Calculated properties

La2ScNiRh2Sn3 (space group Amm2, No. 38) / DFT-r2SCAN / interband ε2 (0.5 eV): 34 / interband ε2 (0.75 eV): 20 / interband ε2 (1 eV): 26 / interband ε2 (1.25 eV): 27 / interband ε2 (1.5 eV): 30 / interband ε2 (2 eV): 23
ZrIrZn2 (space group Pmmn, No. 59) / DFT-r2SCAN / interband ε2 (3 eV): 16 / interband ε2 (5 eV): 13
MgZrPtAg (space group F-43m) / DFT-r2SCAN / interband ε2 (3 eV): 11 / interband ε2 (5 eV): 9.5
Bi3AsSe2 (space group C2/c) / r²SCAN+rVV10 / interband ε2 (0.5 eV): 106 / interband ε2 (0.75 eV): 50 / interband ε2 (1 eV): 24 / interband ε2 (1.25 eV): 14 / interband ε2 (1.5 eV): 24 / interband ε2 (2 eV): 39
ScHf7Zr2 (space group Cmmm) / DFT-r2SCAN / interband ε2 (3 eV): 15 / interband ε2 (5 eV): 7.3
Sr2Ag3In2 (space group Cmcm) / DFT-r2SCAN / interband ε2 (0.5 eV): 75 / interband ε2 (0.75 eV): 47 / interband ε2 (1 eV): 31 / interband ε2 (1.25 eV): 23 / interband ε2 (1.5 eV): 17 / interband ε2 (2 eV): 17
Y2AsP (space group R-3m, No. 166) / DFT-r2SCAN / interband ε2 (3 eV): 8.9 / interband ε2 (5 eV): 8.8
La2ZnSi (space group Fm-3m, No. 225) / DFT-r2SCAN / interband ε2 (3 eV): 11 / interband ε2 (5 eV): 5.4
Nb2Fe3Cu (space group P63/mmc) / DFT-r2SCAN / interband ε2 (3 eV): 17 / interband ε2 (5 eV): 9.6
Ca2Pd4Ge3Si (space group P-4m2) / DFT-r2SCAN / interband ε2 (0.5 eV): 43 / interband ε2 (0.75 eV): 59 / interband ε2 (1 eV): 36 / interband ε2 (1.25 eV): 33 / interband ε2 (1.5 eV): 20 / interband ε2 (2 eV): 10
Hf5ZrN6 (space group C2/m, No. 12) / DFT-r2SCAN / interband ε2 (0.5 eV): 62 / interband ε2 (0.75 eV): 15 / interband ε2 (1 eV): 6.2 / interband ε2 (1.25 eV): 3.2 / interband ε2 (1.5 eV): 1.9 / interband ε2 (2 eV): 0.93
LaGaSi2 (space group P-3m1, No. 164) / DFT-r2SCAN / interband ε2 (0.5 eV): 64 / interband ε2 (0.75 eV): 30 / interband ε2 (1 eV): 22 / interband ε2 (1.25 eV): 24 / interband ε2 (1.5 eV): 25 / interband ε2 (2 eV): 16
Y2Au4GaAl3 (space group P-4m2, No. 115) / DFT-r2SCAN / interband ε2 (3 eV): 10 / interband ε2 (5 eV): 7.0
LaHfPd6 (space group P4/mmm, No. 123) / DFT-r2SCAN / interband ε2 (0.5 eV): 11 / interband ε2 (0.75 eV): 12 / interband ε2 (1 eV): 4.8 / interband ε2 (1.25 eV): 4.7 / interband ε2 (1.5 eV): 8.8 / interband ε2 (2 eV): 28
Ag3Ti3S8 (space group R-3m) / DFT-r2SCAN / interband ε2 (0.5 eV): 15 / interband ε2 (0.75 eV): 9.2 / interband ε2 (1 eV): 11 / interband ε2 (1.25 eV): 13 / interband ε2 (1.5 eV): 13 / interband ε2 (2 eV): 9.4
Sn2TaNbS4 (space group P-6m2, No. 187) / DFT-r2SCAN / interband ε2 (3 eV): 10 / interband ε2 (5 eV): 12
Y2Zn5Sn (space group Cmcm) / DFT-r2SCAN / interband ε2 (3 eV): 17 / interband ε2 (5 eV): 7.9
MgIrCuZn (space group Pmmm, No. 47) / DFT-r2SCAN / interband ε2 (3 eV): 14 / interband ε2 (5 eV): 7.0
WMoB2 (space group Pmc21, No. 26) / DFT-r2SCAN / interband ε2 (0.5 eV): 95 / interband ε2 (0.75 eV): 68 / interband ε2 (1 eV): 48 / interband ε2 (1.25 eV): 32 / interband ε2 (1.5 eV): 28 / interband ε2 (2 eV): 23
GeTaS2 (space group P63/mmc, No. 194) / DFT-r2SCAN / interband ε2 (3 eV): 9.3 / interband ε2 (5 eV): 12
ZrMn2 (space group R-3m, No. 166) / DFT-r2SCAN / interband ε2 (0.5 eV): 49 / interband ε2 (0.75 eV): 41 / interband ε2 (1 eV): 38 / interband ε2 (1.25 eV): 30 / interband ε2 (1.5 eV): 25 / interband ε2 (2 eV): 23
NiSnSb (space group Pmn21) / DFT-r2SCAN / interband ε2 (3 eV): 21 / interband ε2 (5 eV): 7.6
Ca2MgSn9 (space group P4/mmm) / DFT-r2SCAN / interband ε2 (0.5 eV): 224 / interband ε2 (0.75 eV): 177 / interband ε2 (1 eV): 82 / interband ε2 (1.25 eV): 53 / interband ε2 (1.5 eV): 36 / interband ε2 (2 eV): 17
Mg8Ni2In3 (space group Cmmm, No. 65) / DFT-r2SCAN / interband ε2 (0.5 eV): 105 / interband ε2 (0.75 eV): 67 / interband ε2 (1 eV): 43 / interband ε2 (1.25 eV): 29 / interband ε2 (1.5 eV): 25 / interband ε2 (2 eV): 23